First-principles data

formula & space group & system & theory & remark & formation energy E$_f$ [eV] \\
\hline
CsAgAu$_2$Se$_2$ (cesium silver gold selenide) & C2/m & neutral Au monovacancy, 36-atom simulation cell, with respect to the elemental phases & HSE06 hybrid DFT & doubtful: it includes the strain energy of another functional's geometry & 1.64 \\
La3Pd & Cmcm & neutral La interstitial, 24-atom cell, Pd-rich & vdW-DF2 & doubtful: it includes the strain energy of another functional's geometry & 3.86 \\
Zr-Co-Ni compound Zr$_4$CoNi & I422 & neutral Zr monovacancy, 24-atom simulation cell, with respect to the elemental phases & DFT (PBEsol) & - & 2.67 \\
Zn$_2$CuNiPt$_2$Ti$_2$ & P$\bar{4}$m2 & neutral Zn monovacancy, 32-atom simulation cell, with respect to the elemental phases & DFT (PBEsol) & - & 2.02 \\
V-W-Ru compound VWRu$_6$ & P$\bar{6}$m2 & neutral vanadium on the Ru site (site 1 of 2), 24-atom simulation cell, with respect to the elemental phases & HSE06 hybrid DFT & doubtful: it includes the strain energy of another functional's geometry & -0.83 \\
CdZn$_3$Sn$_2$O$_8$ (cadmium zinc tin oxide) & R$\bar{3}$m & neutral Cd on the Zn site, 28-atom simulation cell, with respect to the elemental phases & WC & doubtful: it includes the strain energy of another functional's geometry & 1.15 \\
Ir2Co2PtAl5 & C2/m & neutral Pt-on-Ir antisite, 30-atom cell, from the pure elements & BLYP & doubtful: it includes the strain energy of another functional's geometry & 0.22 \\
InAsO$_4$ & Cmcm & neutral As monovacancy, 36-atom simulation cell, with respect to the elemental phases & MACE-MPA-0 (machine-learned potential) & - & 7.67 \\